Simulation summary

Formula  Functional  Interface energy E$_{int}$ [J/m^2]
PtSi on an InAs(001) substrate  r²SCAN  0.669
La on a CdS(10$\bar{1}$0) substrate  r²SCAN  -4.66